Simulation summary

Task: estimate the PBEsol+D3(BJ) result for ordered CuHgInTe1.5S1.5 (space group P1) (remark: doubtful: it includes the strain energy of another functional's geometry).
Answer: mixing energy relative to CuHgInTe3 and CuHgInS3 in the Cm structure 22.37 meV/atom